1. Mo-Ni compound MoNi (space group P4/mmm): DFT (LDA) ⟨ρλ⟩ (orientational average) 5.317 10⁻¹⁶ Ω m², ρ_0λ within the basal plane 4.628 10⁻¹⁶ Ω m², out-of-plane (c-axis) ρλ product 7.574 10⁻¹⁶ Ω m², ν_H 0.338, longitudinal wave speed c_L in a polycrystal 6.329 km/s, S-wave velocity of the polycrystalline material 3.130 km/s